Simulation summary

| Formula | Space group | Functional | Mean distance from Nb to its 10 nearest neighbours [Å] | Mean distance from Hf to its 10 nearest neighbours [Å] |
|---|---|---|---|---|
| Hf7NbIn4 | Cm | r²SCAN | 3.070 | 3.098 |